RhPtGa (Pnma) by DFT-r2SCAN → ρ_calc 14.26 g/cm³, energy above the convex hull of competing phases -11 meV per atom, E_coh 5.20 eV atom⁻¹, DOS(E_F) 0.70 per eV per atom